DFT results

| Compound | Space group | Theory | Remark | Energy of mixing from Li2RhGa and Li2RhAl in the F-43m structure [meV/atom] |
|---|---|---|---|---|
| tetragonal Li-Rh-Al-Ga compound Li₄Rh₂AlGa | P4̄m2 | WC | doubtful: it includes the strain energy of another functional's geometry | -1.179 |